DFT results

chalcopyrite CuBSe2 [I-42d, no. 122], tin incorporated on the copper sublattice (Sn_{Cu}), 1 out of 8 by MACE-MPA-0+D3(BJ) (machine-learned potential) => substitution energy 1.62 eV